1. orthorhombic VNa3OS3 (No. 36): DFT-r2SCAN field gradient Vzz (V) 1.72 ×10²¹ V/m², field gradient's asymmetry (V) 0.60, quadrupole coupling size (V) 2.16 MHz, highest NQR line (V) 0.446 MHz, field gradient Vzz (O) -0.45 ×10²¹ V/m², field gradient's asymmetry (O) 0.66
2. orthorhombic PdBaRbF6 (No. 74): DFT-r2SCAN field gradient Vzz (Rb) -4.85 ×10²¹ V/m², field gradient's asymmetry (Rb) 0.31, quadrupole coupling size (Rb) 15.7 MHz, highest NQR line (Rb) 7.96 MHz, field gradient Vzz (Ba) -10.5 ×10²¹ V/m², field gradient's asymmetry (Ba) 0.58
3. monoclinic NaNi(SO4)F·2H2O (No. 11): r²SCAN+U field gradient Vzz (F) 7.93 ×10²¹ V/m², field gradient's asymmetry (F) 0.51
4. orthorhombic SrB4O7 (No. 31): DFT-r2SCAN field gradient Vzz (Sr) 2.96 ×10²¹ V/m², field gradient's asymmetry (Sr) 0.75, quadrupole coupling size (Sr) 21.9 MHz, highest NQR line (Sr) 3.47 MHz
5. orthorhombic CaCr2O9P2 (No. 62): r²SCAN+U field gradient Vzz (Ca) 1.42 ×10²¹ V/m², field gradient's asymmetry (Ca) 0.17, quadrupole coupling size (Ca) 1.40 MHz, highest NQR line (Ca) 0.299 MHz
6. YIn2Sn (P4/mmm): DFT-r2SCAN field gradient Vzz (Sn) 21.3 ×10²¹ V/m², field gradient's asymmetry (Sn) 0.00
7. trigonal Pb2CaRa3O6 (No. 164): DFT-r2SCAN field gradient Vzz (O) 5.39 ×10²¹ V/m², field gradient's asymmetry (O) 0.40, quadrupole coupling size (O) 3.34 MHz, highest NQR line (O) 0.972 MHz
8. orthorhombic PbSr2BaCl8 (No. 47): r²SCAN+rVV10 field gradient Vzz (Ba) -0.69 ×10²¹ V/m², field gradient's asymmetry (Ba) 0.97, quadrupole coupling size (Ba) 3.93 MHz, highest NQR line (Ba) 2.25 MHz, field gradient Vzz (Sr) -0.26 ×10²¹ V/m², field gradient's asymmetry (Sr) 0.96
9. α-GaLi5O4: DFT-r2SCAN field gradient Vzz (Ga) -4.45 ×10²¹ V/m², field gradient's asymmetry (Ga) 0.43, quadrupole coupling size (Ga) 18.4 MHz, highest NQR line (Ga) 9.48 MHz
10. CrCuAl2 (P4/mmm): DFT-r2SCAN field gradient Vzz (Cr) -0.80 ×10²¹ V/m², field gradient's asymmetry (Cr) 0.00, quadrupole coupling size (Cr) 2.89 MHz, highest NQR line (Cr) 1.45 MHz, field gradient Vzz (Cu) 4.98 ×10²¹ V/m², field gradient's asymmetry (Cu) 0.00
11. orthorhombic GaBF4 (No. 62): DFT-r2SCAN field gradient Vzz (Ga) -1.19 ×10²¹ V/m², field gradient's asymmetry (Ga) 0.09, quadrupole coupling size (Ga) 4.93 MHz, highest NQR line (Ga) 2.47 MHz, field gradient Vzz (B) -0.21 ×10²¹ V/m², field gradient's asymmetry (B) 0.14
12. Sc2Pt3Ge2 (Pbam): DFT-r2SCAN field gradient Vzz (Sc) 1.36 ×10²¹ V/m², field gradient's asymmetry (Sc) 0.99, quadrupole coupling size (Sc) 7.24 MHz, highest NQR line (Sc) 1.39 MHz, field gradient Vzz (Ge) 5.45 ×10²¹ V/m², field gradient's asymmetry (Ge) 0.71
13. trigonal AlInBaF6 (No. 156): DFT-r2SCAN field gradient Vzz (Ba) 1.74 ×10²¹ V/m², field gradient's asymmetry (Ba) 0.00, quadrupole coupling size (Ba) 9.94 MHz, highest NQR line (Ba) 4.97 MHz, field gradient Vzz (In) -0.94 ×10²¹ V/m², field gradient's asymmetry (In) 0.00
14. orthorhombic GaRu3Y3 (No. 63): DFT-r2SCAN field gradient Vzz (Ga) 12.2 ×10²¹ V/m², field gradient's asymmetry (Ga) 0.56, quadrupole coupling size (Ga) 50.4 MHz, highest NQR line (Ga) 26.5 MHz
15. tetragonal GdCeO2Te (No. 107): DFT-r2SCAN field gradient Vzz (Gd) 16.1 ×10²¹ V/m², field gradient's asymmetry (Gd) 0.04, quadrupole coupling size (Gd) 493 MHz, highest NQR line (Gd) 247 MHz, field gradient Vzz (O) -0.94 ×10²¹ V/m², field gradient's asymmetry (O) 0.16
16. orthorhombic PtRh2Ge (No. 63): DFT-r2SCAN field gradient Vzz (Rh) -1.25 ×10²¹ V/m², field gradient's asymmetry (Rh) 0.05, field gradient Vzz (Ge) 8.99 ×10²¹ V/m², field gradient's asymmetry (Ge) 0.69, quadrupole coupling size (Ge) 42.6 MHz, highest NQR line (Ge) 6.82 MHz